First-principles data

r2SCAN+rVV10 run on Mo(110) slab with a p(2×1) array of O adatoms in threefold-coordinated hollows (½ monolayer), C atom (bonded to 2 O and C) of intact adsorbed acetic acid, coverage 0.89 per nm² finished: minimum C–O bond length = 1.26 Å, max. C-O bond distance = 1.29 Å, length of the C–C bond = 1.48 Å, height above the topmost non-hydrogen atom of the adsorbate-free surface = 1.9 Å
r2SCAN+rVV10 run on distorted cubic TaN(100) without adsorbates, C atom (bonded to 2 O and C, and to N of the surface) of intact adsorbed acetic acid, coverage 0.65 per nm² (remark: the thin slab distorts; the surface is metastable, as it has a lower form; at best metastable, as a reacted form is lower) finished: minimum C–O bond length = 1.34 Å, max. C-O bond distance = 1.56 Å, length of the C–C bond = 1.50 Å, adsorbate–substrate bond distance d(C–N) = 1.47 Å, height above the topmost non-hydrogen atom of the adsorbate-free surface = 1.6 Å